With HSE06-D3(BJ)//r2SCAN+rVV10, we obtain for the etch step (*O)3SiH + HF(g) → (*O)3SiF + H2(g) (HF replacing H) on hydroxylated (101) face of α-cristobalite (SiO2) bearing 4.9 Q³ silanols per nm² (cell area 1.63 nm²) a calculated initial thin-slab band gap including surface states of 7.72 eV, a highest occupied level of the slab relative to the vacuum level before reaction of -9.00 eV, a slab LUMO energy vs. vacuum before the reaction step of -1.27 eV, a calculated band gap of the thin slab at the transition state, including surface states of 7.81 eV, a calculated electronic band gap of the thin slab model at the end of the step, including surface states, with any evolved gas removed of 7.62 eV and a top of the slab's occupied states relative to vacuum at the end of the step, with any evolved gas removed of -9.04 eV.
With HSE06-D3(BJ)//r2SCAN+rVV10, we obtain for the reaction Ga(CH3)3(g) + H* → Ga(CH3)2* + CH4(g) (exchange with a surface group; the two bonds swap partners) at a surface Si atom on hydrogen-covered Si(001) with a (2×1) reconstruction (cell area 2.36 nm²) (remark: its k-points omit Γ, so the gap may be too wide) a calculated band gap of the thin slab before the reaction step (surface states included) of 2.41 eV, a highest occupied level of the slab relative to the vacuum level before the reaction of -5.63 eV, an energy of the slab's lowest unoccupied state relative to the vacuum level before reaction of -3.22 eV, a calculated thin-slab band gap including surface states at the transition state of 2.40 eV, a calculated gap between the highest occupied and lowest unoccupied levels of the reacted thin slab (surface states included, any gaseous product removed) of 2.40 eV and a top of the slab's occupied states referenced to vacuum after the step once any gaseous product has left of -5.49 eV.
Calculations on the reaction Si (adatom) + Ga (top layer) → Si (top layer) + Ga (adatom) (incorporation of an adatom) on clean GaP(110) surface (cell area 1.25 nm²) with HSE06-D3(BJ)//r2SCAN+rVV10 (remark: its k-points omit Γ, so the gap may be too wide) yield a calculated gap of the thin slab with its surface states (with Si as an adatom) of 1.70 eV, a highest occupied level of the slab (with Si as an adatom, relative to vacuum) of -5.65 eV, a lowest unoccupied level of the slab (with Si as an adatom, relative to vacuum) of -3.95 eV, a calculated gap of the thin slab with its surface states (with Si in the top layer, and the Ga atom that it displaced as an adatom nearby) of 2.06 eV, a highest occupied level of the slab (with Si in the top layer, and the Ga atom that it displaced as an adatom nearby, relative to vacuum) of -5.49 eV and a lowest unoccupied level of the slab (with Si in the top layer, and the Ga atom that it displaced as an adatom nearby, relative to vacuum) of -3.43 eV.
Calculations on the etch step ClF3(g) → ClF2 (on 1 Ge) + F (on 1 Ge) (ClF3 breaking its Cl-F bond) on clean Ge(100)-p(2×2) surface with buckled dimers (cell area 1.28 nm²) with r2SCAN+rVV10 (remark: its k-points omit Γ, so the gap may be too wide) yield a calculated initial thin-slab band gap including surface states of 0.41 eV and a calculated HOMO–LUMO gap of the thin slab with the reaction products adsorbed, including surface states of 0.49 eV.
Calculations on the etch step (*N)(*O)2Si(NH2) + HF(g) + H2O(g) → (*N)(*O)2SiF + H2O(g) + NH3(g) (HF replacing NH2, with H2O as the proton's relay) on a-Si2N2O (1.7 NH2 nm⁻², 3.4 OH nm⁻², 3.4 NH nm⁻²) (reacting Si: initial d(Si-O) = 1.63, 1.64 Å, d(Si-N) = 1.71, 1.72 Å, 1.71 Å bond broken, 1.18 nm² supercell) with HSE06-D3(BJ)//r2SCAN+rVV10 (remark: one patch of a glass that a learned potential made; one site of one small amorphous model; the surface is metastable, as it has a lower form) yield a calculated initial thin-slab band gap including surface states of 5.19 eV, a highest occupied level of the slab relative to the vacuum level before reaction of -6.25 eV and a slab LUMO energy vs. vacuum before the reaction step of -1.06 eV.
Calculations on the etch step (*N)SiF3 + HF(g) + H2O(g) → *NH + H2O(g) + SiF4(g) (HF breaking the last Si-N back bond, with H2O as the proton's relay; once the site has reacted with 2 HF; the site also has a dative bond to *NH2) on amorphous Si3N4 with NH2 and NH surface densities of 4.3 and 4.3 nm⁻² (initial d(Si–F) = 1.61, 1.61 and 1.63 Å, d(Si–N) = 1.72 and 2.15 Å at the reacting Si, 1.72 Å bond cleaved, 1.16 nm² supercell) with HSE06-D3(BJ)//r2SCAN+rVV10 (remark: one patch of a glass that a learned potential made; one site of one small amorphous model; the surface is metastable, as it has a lower form) yield a calculated initial thin-slab band gap including surface states of 4.64 eV, a highest occupied level of the slab relative to the vacuum level before reaction of -5.59 eV and a slab LUMO energy vs. vacuum before the reaction step of -0.95 eV.
With HSE06-D3(BJ)//r2SCAN+rVV10, we obtain for a neutral Sb atom on Si's site in (001)-oriented silicon strained −1.5% in plane, with its 2×1 surface capped by hydrogen (cell area 2.29 nm²) (remark: its electronic state is in doubt; its k-points omit Γ, so the gap may be too wide) a calculated gap of the thin slab with its surface states (with Sb in the second atomic layer) of 0.10 eV, a highest occupied level of the slab (with Sb in the second atomic layer, relative to vacuum) of -3.46 eV and a lowest unoccupied level of the slab (with Sb in the second atomic layer, relative to vacuum) of -3.35 eV.
Calculations on a neutral Ge atom on Al's site in clean AlN(11-20) surface (cell area 1.07 nm²) with HSE06-D3(BJ)//r2SCAN+rVV10 (remark: its k-points omit Γ, so the gap may be too wide; the reference has a trapped carrier, so it depends on that one's depth) yield a calculated gap of the thin slab with its surface states (with Ge in the third atomic layer) of 1.35 eV, a highest occupied level of the slab (with Ge in the third atomic layer, relative to vacuum) of -3.56 eV, a lowest unoccupied level of the slab (with Ge in the third atomic layer, relative to vacuum) of -2.21 eV, a calculated gap of the thin slab with its surface states (with Ge in the fourth atomic layer) of 1.12 eV, a highest occupied level of the slab (with Ge in the fourth atomic layer, relative to vacuum) of -3.38 eV and a lowest unoccupied level of the slab (with Ge in the fourth atomic layer, relative to vacuum) of -2.26 eV.